- cubic Nd3Cu3Sb4 in I-43d, no. 220: HSEsol volume 22.4 Å3/atom
- orthorhombic Sr2Ga(011) surface in Pnma, no. 62: r2SCAN+rVV10 workfunction 2.47 eV